First-principles data

tetragonal CsZn4P3 in P4/mmm, element: Cs / PBEsol, harmonic / lowest non-acoustic phonon frequency at Γ using the PBEsol functional (negative values denote imaginary modes): 48 cm^-1 / ω_max(Γ) (PBEsol, no NAC): 315 cm^-1 / lowest phonon frequency at cell-doubling q-points (PBEsol, negative if imaginary): 28 cm^-1 / largest imaginary phonon frequency from PBEsol (shown as negative, 0 if none): 0 cm^-1 / highest phonon frequency calculated with PBEsol: 320 cm^-1 / average phonon frequency (PBEsol): 162 cm^-1
rhombohedral RbMgBe3F9 in R3 / r2SCAN / D_calc: 2.47 g cm⁻³ / E_coh: 5.10 eV atom⁻¹